isolated Nb adatom on Cu(111) | transition-state theory on RPBE with r2SCAN+rVV10's prefactor (remark: the same calculation in r2SCAN+rVV10 missed its lab check on barriers; only a scale, as the barrier is under 3 kT) | rate constant k_hop(25 °C) per path, easiest direction: 8.3e+11 s⁻¹ | rate constant k_hop(100 °C) per path, easiest direction: 9.2e+11 s⁻¹ | rate constant k_hop(250 °C) per path, easiest direction: 1e+12 s⁻¹ | rate constant k_hop(400 °C) per path, easiest direction: 1.1e+12 s⁻¹
a single C adatom on monolayer h-BN | transition-state theory on rev-vdW-DF2 with r2SCAN+rVV10's prefactor (remark: the same calculation in r2SCAN+rVV10 missed its lab check on barriers; the adatom is metastable, as it's lower once it enters or rearranges the surface; assumes that the spin changes freely along the path) | rate constant k_hop(25 °C) per path, easiest direction: 220000 s⁻¹ | rate constant k_hop(100 °C) per path, easiest direction: 6.4e+06 s⁻¹ | rate constant k_hop(250 °C) per path, easiest direction: 2.9e+08 s⁻¹ | rate constant k_hop(400 °C) per path, easiest direction: 2.4e+09 s⁻¹
Cu/Au(111) (single adatom, 1.5% biaxial compression) | transition-state theory on RPBE with r2SCAN+rVV10's prefactor (remark: not checked against measurements; only a scale, as the barrier is under 3 kT) | rate constant k_hop(100 °C) per path, easiest direction: 1.4e+11 s⁻¹ | rate constant k_hop(250 °C) per path, easiest direction: 3.2e+11 s⁻¹ | rate constant k_hop(400 °C) per path, easiest direction: 5e+11 s⁻¹
Nb on 1L 1T-ZrS₂ (one adsorbed atom) | transition-state theory on PBEsol with r2SCAN+rVV10's prefactor (remark: the same calculation in r2SCAN+rVV10 missed its lab check on barriers) | rate constant k_hop(25 °C) per path, easiest direction: 6.4e-11 s⁻¹ | rate constant k_hop(100 °C) per path, easiest direction: 2.7e-06 s⁻¹ | rate constant k_hop(250 °C) per path, easiest direction: 0.49 s⁻¹ | rate constant k_hop(400 °C) per path, easiest direction: 410 s⁻¹
a single Zr adatom on Pd(111) | transition-state theory on PBEsol (remark: the same calculation in r2SCAN+rVV10 missed its lab check on barriers; only a scale, as the barrier is under 3 kT) | rate constant k_hop(400 °C) per path, easiest direction: 2.6e+11 s⁻¹
isolated S adatom on Mo(211) | transition-state theory on RPBE (remark: the same calculation in r2SCAN+rVV10 missed its lab check on barriers; the prefactor is assumed, and may be tenfold off) | rate constant k_hop(25 °C) per path, easiest direction: 7.4e+08 s⁻¹ | rate constant k_hop(100 °C) per path, easiest direction: 5.7e+09 s⁻¹ | rate constant k_hop(250 °C) per path, easiest direction: 6.3e+10 s⁻¹ | rate constant k_hop(400 °C) per path, easiest direction: 2.6e+11 s⁻¹
isolated Y adatom on Rh(111) | transition-state theory on PBEsol (remark: the same calculation in r2SCAN+rVV10 missed its lab check on barriers) | rate constant k_hop(25 °C) per path, easiest direction: 1.4e+09 s⁻¹ | rate constant k_hop(100 °C) per path, easiest direction: 6e+09 s⁻¹ | rate constant k_hop(250 °C) per path, easiest direction: 3.1e+10 s⁻¹ | rate constant k_hop(400 °C) per path, easiest direction: 7.5e+10 s⁻¹
a single V adatom on bare NiSi(010), in the setting Pnma, whose b is the shortest axis | transition-state theory on RPBE with r2SCAN+rVV10's prefactor (remark: the same calculation in r2SCAN+rVV10 missed its lab check on barriers; the adatom is metastable, as it's lower once it enters or rearranges the surface; probably depends on the cell's size; functionals disagree on its spin; the thin slab distorts; the surface is metastable, as it has a lower form) | rate constant k_hop(25 °C) per path, easiest direction: 5.4e-10 s⁻¹ | rate constant k_hop(100 °C) per path, easiest direction: 1.5e-05 s⁻¹ | rate constant k_hop(250 °C) per path, easiest direction: 1.7 s⁻¹ | rate constant k_hop(400 °C) per path, easiest direction: 1100 s⁻¹
Mn/Pt(111) (single adatom, 3% biaxial compression) | transition-state theory on RPBE with r2SCAN+rVV10's prefactor (remark: not checked against measurements; only a scale, as the barrier is under 3 kT) | rate constant k_hop(250 °C) per path, easiest direction: 1.6e+11 s⁻¹ | rate constant k_hop(400 °C) per path, easiest direction: 3e+11 s⁻¹
isolated Mn adatom on Al(110) | transition-state theory on RPBE with r2SCAN+rVV10's prefactor (remark: the same calculation in r2SCAN+rVV10 missed its lab check on barriers; the adatom is metastable, as it's lower once it enters or rearranges the surface) | rate constant k_hop(25 °C) per path, easiest direction: 1600 s⁻¹ | rate constant k_hop(100 °C) per path, easiest direction: 130000 s⁻¹ | rate constant k_hop(250 °C) per path, easiest direction: 1.8e+07 s⁻¹ | rate constant k_hop(400 °C) per path, easiest direction: 2.8e+08 s⁻¹
Au/Ir(111) (single adatom, 3% biaxial compression) | transition-state theory on RPBE with r2SCAN+rVV10's prefactor (remark: not checked against measurements; only a scale, as the barrier is under 3 kT) | rate constant k_hop(250 °C) per path, easiest direction: 8.9e+10 s⁻¹ | rate constant k_hop(400 °C) per path, easiest direction: 1.6e+11 s⁻¹
isolated Ni atom adsorbed on 1L-MoS₂ at +3% biaxial strain | transition-state theory on r2SCAN+rVV10 (remark: this method missed its lab check on barriers) | rate constant k_hop(25 °C) per path, easiest direction: 0.074 s⁻¹ | rate constant k_hop(100 °C) per path, easiest direction: 44 s⁻¹ | rate constant k_hop(250 °C) per path, easiest direction: 64000 s⁻¹ | rate constant k_hop(400 °C) per path, easiest direction: 3.6e+06 s⁻¹